DFT results

RuSi (Fm-3m), at 4.5 GPa / DFT (r2SCAN) / relative enthalpy ΔH vs. the P213 polymorph: 748.4 meV per atom